{"formula": "α-quartz SiO₂", "sg": "P3₂21", "case": "F_O-Hf_Si associate, charge +1, atom: O with 1 Si at 1.62 Å and 1 Hf at 1.89 Å, 1.9 Å from the defect", "xc": "PBEsol ΔSCF on r2SCAN geometries", "remark": "such values missed their lab check", "O 1s core-level binding energy shift from the defect-free crystal [eV]": 0.00}
{"formula": "4H-SiC", "sg": "P6₃mc", "case": "Be_C defect, 4H polytype, C k site, charge state +4, off-site Be resembling an interstitial-vacancy pair, free-carrier scattering neglected, defect concentration 1×10²⁰ cm⁻³, directionally averaged", "xc": "HSE06 (partly with r2SCAN force constants) + T-matrix and Boltzmann transport", "remark": "the same calculation in r2SCAN missed its lab check on dopants that give free carriers; the defect's scattering is probably a little low; from a small supercell, whose images affect the defect strongly", "κL at 200 K [W/(m·K)]": 351, "κL at 400 K [W/(m·K)]": 142, "κL at 600 K [W/(m·K)]": 96.6}
{"formula": "CH₃CH* + O* -> CH₂CH* + OH* on Mo (111)", "xc": "optB88-vdW//rev-vdW-DF2", "remark": "not checked against measurements", "ΔE_rxn (species adsorbed separately) [eV]": 0.21}
{"formula": "m-HfO₂", "case": "Taᵢ defect, charge 0, spin 1/2, about C1 symmetry, nucleus: O with 4 Hf at 2.13 to 2.31 Å and 1 Ta at 2.19 Å, 2.19 Å from the atom with the most spin", "xc": "HSE06 hybrid DFT", "Np↑ − Np↓ in the atom's PAW sphere [electrons]": 0.002}